compound; theory; entrance-channel well depth [kJ/mol]; insertion barrier height [kJ/mol]; reaction energy ΔE [kJ/mol]
insertion of AlCl into the H3SiH2Si–Cl bond; OrbMol (a learned potential, on PBE0 structures); 19.76; 51.64; -134.90
AlCl insertion step at the H3Si–NHSiH3 bond; HSE06 (Psi4); 14.15; 60.62; -121.91